DFT results

With RPBE//r2SCAN+rVV10, we obtain for the removal of one surface atom as SiF4(g) on rearranged OH-terminated amorphous SiO2 after adsorption of 2.8 HF/nm² (1.45 nm² supercell) (remark: not checked against measurements; a rebuilt layer, which a real surface needn't reach; an upper bound; one patch of a glass that a learned potential made) a lowest removal energy found among the sites, with any ligands supplied by the surface of 8.96 eV.
With HSE06//r2SCAN+rVV10, we obtain for the removal of one surface atom as InF3(g) on surface of amorphous InGaZnO4, initially clean, on which O atoms at an areal density of 6.0 nm⁻² have each been replaced with 2 F (1.16 nm² supercell) (remark: not checked against measurements; an upper bound; one patch of a glass that a learned potential made) a lowest removal energy found among the sites, with any ligands supplied by the surface of 4.76 eV.
Calculations on the removal of one surface atom as SiF4(g) on β-Si3N4(0001) with 6.0 NH2 and 6.0 NH per nm², after replacing 4.0 NH2 per nm² by F (1.50 nm² cell) with rev-vdW-DF2//r2SCAN+rVV10 (remark: not checked against measurements; an upper bound) yield a lowest removal energy found among the sites, with any ligands supplied by the surface of 11.82 eV.
Calculations on the removal of one surface atom as CH4(g) on diamond (100) surface, initially bare with (2×1) symmetric dimers, with 7.9 × 10¹⁴ H atoms/cm² adsorbed (1.01 nm² supercell) with RPBE//r2SCAN+rVV10 (remark: not checked against measurements; an upper bound; r2SCAN+rVV10's magnetism here may be an artefact) yield a lowest removal energy found among the sites, with any ligands supplied by the surface of 8.78 eV.
With RPBE//r2SCAN+rVV10, we obtain for the removal of one surface atom as AlO(g) on O-covered Al(111) at a coverage of 1.2 O atoms/nm², starting from the clean surface (0.83 nm² supercell) (remark: not checked against measurements; an upper bound) a lowest removal energy found among the sites, with any ligands supplied by the surface of 5.09 eV.
With r2SCAN+rVV10, we obtain for the removal of one surface atom as H2O(g) on initially bare ZrO2(-111) (monoclinic phase) + 10.5 HF/nm² adsorbed (1.33 nm² supercell) (remark: not checked against measurements; a rebuilt layer, which a real surface needn't reach; an upper bound) a lowest removal energy found among the sites, with any ligands supplied by the surface of 0.99 eV.
Calculations on the removal of one surface atom as RuF5(g) on F-covered Ru(0001) at a coverage of 11.9 F atoms/nm², starting from the clean surface (0.76 nm² supercell) with RPBE//r2SCAN+rVV10 (remark: not checked against measurements; an upper bound) yield a lowest removal energy found among the sites, with any ligands supplied by the surface of 3.72 eV.
With RPBE//r2SCAN+rVV10, we obtain for the removal of one surface atom as TiO2(g) on initially bare TiN(100), after replacing 8.4 N per nm² by 2 O each (0.71 nm² cell) (remark: not checked against measurements; a rebuilt layer, which a real surface needn't reach; an upper bound) a lowest removal energy found among the sites, with any ligands supplied by the surface of 7.16 eV.
Calculations on the removal of one surface atom as GeI4(g) on Si0.5Ge0.5(100)(2×1) with one H per dimer atom, after H-to-I exchange of 6.5 H/nm² (1.23 nm² supercell) with RPBE//r2SCAN+rVV10 (remark: not checked against measurements; an upper bound; one random arrangement of the alloy) yield a lowest removal energy found among the sites, with any ligands supplied by the surface of 3.15 eV.
With r2SCAN+rVV10, we obtain for the removal of one surface atom as GeCl2(g) on initially unpassivated, dimerized germanium (100) in the buckled p(2×2) structure, after adsorbing 4.7 chlorine atoms per nm² (1.28 nm² supercell) (remark: not checked against measurements; an upper bound) a lowest removal energy found among the sites, with any ligands supplied by the surface of 3.61 eV.
Calculations on the removal of one surface atom as HfF4(g) on amorphous HfO2 with 6.7 OH per nm², after replacing 5.0 OH per nm² by F (1.20 nm² cell) with HSE06//r2SCAN+rVV10 (remark: not checked against measurements; a rebuilt layer, which a real surface needn't reach; an upper bound; one patch of a glass that a learned potential made) yield a lowest removal energy found among the sites, with any ligands supplied by the surface of 4.37 eV.
With RPBE//r2SCAN+rVV10, we obtain for the removal of one surface atom as AlF3(g) on AlN(10-10), with one F on each top Al and one H on each top N, after replacing 1.1 N per nm² by 3 F each (0.93 nm² supercell) (remark: not checked against measurements; a rebuilt layer, which a real surface needn't reach; an upper bound) a lowest removal energy found among the sites, with any ligands supplied by the surface of 0.97 eV.
Calculations on the removal of one surface atom as MgF2(g) on hydroxylated MgO(111), with 13.1 bridging OH per nm², after adsorbing 4.4 HF per nm² (0.92 nm² cell) with r2SCAN+rVV10 (remark: not checked against measurements; a rebuilt layer, which a real surface needn't reach; an upper bound) yield a lowest removal energy found among the sites, with any ligands supplied by the surface of 7.94 eV.
With HSE06//r2SCAN+rVV10, we obtain for the removal of one surface atom as H2O(g) on α-Al2O3(0001) bearing 15.3 bridging OH groups per nm², after uptake of 4.4 HCl per nm² (1.37 nm² supercell) (remark: not checked against measurements; an upper bound) a lowest removal energy found among the sites, with any ligands supplied by the surface of 1.02 eV.
Calculations on the removal of one surface atom as GaCl3(g) on hydroxylated β-Ga2O3(010), with 5.8 terminal OH and 5.8 bridging OH per nm², after replacing 11.6 OH per nm² by Cl (1.37 nm² cell) with HSE06//r2SCAN+rVV10 (remark: not checked against measurements; a rebuilt layer, which a real surface needn't reach; an upper bound) yield a lowest removal energy found among the sites, with any ligands supplied by the surface of 0.88 eV.
Calculations on the removal of one surface atom as MoF4(g) on F-covered Mo(110) at a coverage of 28.6 F atoms/nm², starting from the clean surface (0.84 nm² supercell) with rev-vdW-DF2//r2SCAN+rVV10 (remark: not checked against measurements; a rebuilt layer, which a real surface needn't reach; an upper bound) yield a lowest removal energy found among the sites, with any ligands supplied by the surface of 2.78 eV.
Calculations on the removal of one surface atom as PF3(g) on previously adsorbate-free (110) face of InP loaded with 4.1 HF per square nanometer (1.47 nm² supercell) with RPBE//r2SCAN+rVV10 (remark: not checked against measurements; a rebuilt layer, which a real surface needn't reach; an upper bound) yield a lowest removal energy found among the sites, with any ligands supplied by the surface of 0.86 eV.
With RPBE//r2SCAN+rVV10, we obtain for the removal of one surface atom as GaF3(g) on F/GaN(10-10) with 12.2 F atoms nm⁻² adsorbed on the originally clean surface (0.99 nm² supercell) (remark: not checked against measurements; a rebuilt layer, which a real surface needn't reach; an upper bound) a lowest removal energy found among the sites, with any ligands supplied by the surface of 2.36 eV.
With RPBE//r2SCAN+rVV10, we obtain for the removal of one surface atom as H2O(g) on initially clean rutile TiO2(110) with 3.5 adsorbed HCl molecules per nm² (1.15 nm² supercell) (remark: not checked against measurements; a rebuilt layer, which a real surface needn't reach; an upper bound; sensitive to the slab's thickness) a lowest removal energy found among the sites, with any ligands supplied by the surface of 0.58 eV.
Calculations on the removal of one surface atom as SiI4(g) on Si(100)-(2×1), with one H on each dimer atom, after replacing 3.4 H per nm² by I (1.18 nm² cell) with r2SCAN+rVV10 (remark: not checked against measurements; an upper bound) yield a lowest removal energy found among the sites, with any ligands supplied by the surface of 7.61 eV.
Calculations on the removal of one surface atom as InBr3(g) on initially bare bixbyite In2O3(111) surface after replacement of 1.7 O/nm² with Br (2 Br per O replaced) (1.78 nm² supercell) with rev-vdW-DF2//r2SCAN+rVV10 (remark: not checked against measurements; an upper bound) yield a lowest removal energy found among the sites, with any ligands supplied by the surface of 4.69 eV.
With rev-vdW-DF2//r2SCAN+rVV10, we obtain for the removal of one surface atom as Ta(g) on initially bare cubic TaN(100), after replacing 7.8 N per nm² by O (0.77 nm² supercell) (remark: not checked against measurements; a rebuilt layer, which a real surface needn't reach; an upper bound; the starting surface has a lower form) a lowest removal energy found among the sites, with any ligands supplied by the surface of 12.00 eV.
With r2SCAN+rVV10, we obtain for the removal of one surface atom as CuI(g) on initially bare Cu(110), after adsorbing 8.4 I per nm² (0.72 nm² cell) (remark: not checked against measurements; a rebuilt layer, which a real surface needn't reach; an upper bound) a lowest removal energy found among the sites, with any ligands supplied by the surface of 3.08 eV.
With HSE06//r2SCAN+rVV10, we obtain for the removal of one surface atom as SO2(g) on one-layer-thick MoS2 with 8.6 × 10¹⁴ S atoms/cm² each replaced by 2 O (1.40 nm² supercell) (remark: not checked against measurements; a rebuilt layer, which a real surface needn't reach; an upper bound) a lowest removal energy found among the sites, with any ligands supplied by the surface of 0.32 eV.
Calculations on the removal of one surface atom as PtCl4(g) on Cl-covered Pt(110) at a coverage of 13.8 Cl atoms/nm², starting from the clean surface (0.87 nm² supercell) with r2SCAN+rVV10 (remark: not checked against measurements; a rebuilt layer, which a real surface needn't reach; an upper bound; its electronic state is in doubt) yield a lowest removal energy found among the sites, with any ligands supplied by the surface of 2.89 eV.
With RPBE//r2SCAN+rVV10, we obtain for the removal of one surface atom as NiI(g) on initially clean NiSi(010) (Pnma setting, b the shortest axis) after adsorption of 7.1 I/nm² (1.13 nm² supercell) (remark: not checked against measurements; a rebuilt layer, which a real surface needn't reach; an upper bound; the starting surface has a lower form) a lowest removal energy found among the sites, with any ligands supplied by the surface of 3.67 eV.
With rev-vdW-DF2//r2SCAN+rVV10, we obtain for the removal of one surface atom as AuBr2(g) on Br-covered Au(100) at a coverage of 17.8 Br atoms/nm², starting from the clean surface (1.34 nm² supercell) (remark: not checked against measurements; a rebuilt layer, which a real surface needn't reach; an upper bound) a lowest removal energy found among the sites, with any ligands supplied by the surface of 0.94 eV.
Calculations on the removal of one surface atom as ZnF2(g) on initially bare wurtzite ZnO(10-10) slab with 6.0 adsorbed HF per nm² (1.34 nm² supercell) with rev-vdW-DF2//r2SCAN+rVV10 (remark: not checked against measurements; a rebuilt layer, which a real surface needn't reach; an upper bound) yield a lowest removal energy found among the sites, with any ligands supplied by the surface of 3.10 eV.
Calculations on the removal of one surface atom as Ni(g) on H/NiAl(110) with 17.3 H atoms nm⁻² adsorbed on the originally clean surface (0.92 nm² supercell) with r2SCAN+rVV10 (remark: not checked against measurements; an upper bound) yield a lowest removal energy found among the sites, with any ligands supplied by the surface of 5.55 eV.